crystal; symmetry; functional; lowest optical phonon at the zone centre (negative if imaginary) [cm⁻¹]
Cs3RbAg2Bi2; Pm; hybrid DFT (HSE06); 30.60
CuNO3; R-3c; DFT-PBEsol; 108.3